Simulation summary

According to PBE+D3, Hg3STe2 (P3m1, no. 156) (+0.75% uniaxial strain along [0001]) has a frequency of the lowest Γ-point optical mode (negative values denote imaginary frequencies) of 13.53 cm^-1.